Calculated properties

4H-SiC [P63mc], C on Si's site next to a vacancy of Si, 4H polytype, charge -1, spin 3/2, on the hexagonal site of Si and the quasi-cubic site of Si, about Cs symmetry, nucleus: C with 1 C at 1.57 Å and 2 Si at 1.88 to 1.89 Å, with the most spin
functional: r2SCAN on HSE06 geometries
remark: in a test radical the isotropic part was over 25% off the all-electron value
¹³C isotropic hyperfine parameter a$_{iso}$: 58.5 MHz
dipolar ¹³C hyperfine coupling constant T (A∥ = a$_{iso}$ + 2T): 22.2 MHz

C [Fd$\bar{3}$m], As-vacancy complex (As$_{C}$–V$_{C}$), charge 0, spin 1/2, about C2h symmetry, nucleus: C with 4 C at 1.52 to 1.56 Å, 1.52 Å from the atom with the most spin, mean of 4 alike
functional: DD-PBE0 on HSE06 geometries
¹³C isotropic hyperfine parameter a$_{iso}$: -5.44 MHz
dipolar ¹³C hyperfine coupling constant T (A∥ = a$_{iso}$ + 2T): 1.89 MHz
site spin magnetisation (Voronoi-cell integration): 0.008 electrons